First-principles data

Formula, Case, Theory, Remark, Result
reaction of adsorbed Co(tmeda)Cl₂ with adsorbed Si to give adsorbed Co(tmeda)Cl and adsorbed SiCl on Co(0001), tmeda: tetramethylethylenediamine, r²SCAN+rVV10//rev-vdW-DF2, "the same calculation in rev-vdW-DF2 missed its lab check; a bond is so stretched that an adsorbate may be little more than its pieces; close to its periodic image, so may depend on the cell's size; only an estimate, as no saddle converged; further bonds break past the saddle", activation barrier from the separately adsorbed reactants 0.67 eV
the reaction CH3OH* + Cl* → CH3O* + HCl* on Mo(321) precovered with 7.2 Cl per nm², 1.11 nm² cell, rev-vdW-DF2, "this method missed its lab check on clean surfaces' barriers; the barrier may be too high, as the path starts above the reactants' lowest state", activation barrier from the separately adsorbed reactants 1.08 eV; reverse activation barrier from the separately adsorbed products 0.24 eV
reaction ZrCpCl3* + SiCl3* → ZrCpCl2* + SiCl4* on Si-terminated ZrSi2(021) (axes c < a < b), -, RPBE//rev-vdW-DF2, "only an estimate, as no saddle converged; further bonds break past the saddle", activation barrier from the separately adsorbed reactants 1.04 eV
WCl₅* + H* → WCl₄* + HCl* on Si-terminated tetragonal WSi₂(112) at a precoverage of 7.2 H/nm², supercell area of 1.24 nm², r²SCAN+rVV10//rev-vdW-DF2, "the same calculation in rev-vdW-DF2 missed its lab check on clean surfaces' barriers; the layer rearranges into a higher form than its reference, and a lower one may exist; the barrier may be too low, as DFT didn't follow the whole path; DFT didn't follow the whole path", activation barrier from the separately adsorbed reactants 1.64 eV
elementary step cyclo[CH(O)CHCHCHCH]* + O* -> cyclo[CCHCH(O)CHCH]* + OH* on the Rh(100) surface, -, RPBE//rev-vdW-DF2, -, activation barrier from the separately adsorbed reactants 1.54 eV
Mo(OH)Cl₄* + H* -> MoCl₄* + H₂O* on Mo/Si-terminated tetragonal MoSi₂ (110), -, RPBE//rev-vdW-DF2, "the saddle is only one stage's, and another may be higher; DFT didn't follow the whole path", activation barrier from the separately adsorbed reactants 1.08 eV
*CH₃C(N)NCH₂O + *O → *CH₃C(N)NCHO + *OH on Cu(111), -, rev-vdW-DF2, this method missed its lab check, activation barrier from the separately adsorbed reactants 0.86 eV
reaction Hf(Cp)* + H* → Hf* + CpH* on Hf/N-terminated HfN(100), -, optB88-vdW//rev-vdW-DF2, "the same calculation in rev-vdW-DF2 missed its lab check; a lower minimum lies just before the saddle; only an estimate, as no saddle converged", activation barrier from the separately adsorbed reactants 2.24 eV
"surface reaction of adsorbed NH₃ with adsorbed O, giving adsorbed NH₂ and OH, on the Al-terminated (110) face of D0₂₃-type ZrAl₃", -, rev-vdW-DF2, "this method missed its lab check; the barrier may be too low, as DFT didn't follow the whole path", activation barrier from the separately adsorbed reactants 0.75 eV
adsorbed NH₃ + adsorbed I → adsorbed NH₂ + adsorbed HI on Si-terminated Mo₅Si₃(110), -, rev-vdW-DF2, this method missed its lab check, activation barrier from the separately adsorbed reactants 1.96 eV
reaction Ir(EtCp)(cod)* + O* → Ir(cod)* + cyclo[C(CH2CH3)(O)CHCHCHCH]* on Ir(100), "cod: 1,5-cyclooctadiene", r²SCAN+rVV10//rev-vdW-DF2, "the same calculation in rev-vdW-DF2 missed its lab check; the path may rise further; only an estimate, as no saddle converged", activation barrier from the separately adsorbed reactants 0.37 eV
*CHCHCHCHCH + *O → *CHCHCHCHC + *OH on Pt(111), -, RPBE//rev-vdW-DF2, -, activation barrier from the separately adsorbed reactants 1.28 eV